Simulation summary

| compound | symmetry | system | method | remark | result |
|---|---|---|---|---|---|
| MgHg2S3 | Cm | - | PET-MAD-S 1.6 (machine-learned potential) | - | mean atomic volume 25.0 Å³ per atom |
| CuAgZnSiSe2Te2 | C2 | - | PET-OMAD-S (machine-learned potential) | - | B_0 57 GPa |
| Hg7BiO8 | Cm | far pair | r²SCAN+D3(BJ) | - | calculated largest energy gap near the Fermi level 1.281 eV; calculated occupied-unoccupied gap 1.281 eV |
| CaY2Zn2 | - | slab cut parallel to the (100) plane, about 12 Å thick (on the ordered crystal's own axes), with Sc for the outermost Y | PBEsol | - | WF 3.42 eV |
| CaLaFeSnO6 | Pc | N on the O site (N_O) (site 6 of 6), 1 in 24 | HSE06 | not the ground state | substitution energy 5.12 eV |
| Hf3CSb(100) surface | Cmcm | 5.2 Å film | HSE06 | - | D(E) averaged from about 0.2 eV below to about 0.2 eV above E_F 0.602 states/eV per atom |
| HfZr2Ti4N7 | R3m | Pb on the Ti site (Pb_Ti) (site 1 of 4), 8.33% Pb | r2SCAN | - | D(E) averaged from about 0.4 eV below to about 0.4 eV above E_F 0.362 states/eV per atom |
| K2Mg2AsSb | P4mm | - | r2SCAN | - | mean atomic volume 29.3 Å³ per atom |
| Ta3Nb4Co6(10-11) surface | R-3m | 12.6 Å film | HISS | - | WF 4.20 eV |
| Ag3PO4 | R3c | - | r2SCAN | - | median optical transition energy E_med 7.921 eV |
| AgAsO3 | R-3 | neutral native As interstitial (As_i), 30-atom cell, from the pure elements | PBEsol | - | formation energy 2.46 eV |
| Hf2VN3(10-10) surface | P-3m1 | 5.4 Å film | optB88-vdW | doubtful | WF 3.94 eV |
| RhPdCuAl | F-43m | neutral Rh on the Pd site (Rh_Pd), 32-atom cell | PBEsol | - | D(E) averaged from about 0.4 eV below to about 0.4 eV above E_F 0.498 states/eV per atom |
| Ni10Sn3 | P63/m | - | HSE03 | - | D(E) averaged from about 0.4 eV below to about 0.4 eV above E_F 0.714 states/eV per atom |
| Mg2HgZnSe4 | I-4 | - | PET-OMat-S (machine-learned potential) | - | B_0 47 GPa |
| MnPd12Au3 | P4/mmm | Zn on the Pd site (Zn_Pd) (site 5 of 5), 1 in 24 | r²SCAN+rVV10 | doubtful | total spin magnetic moment of the cell 11.4 μB |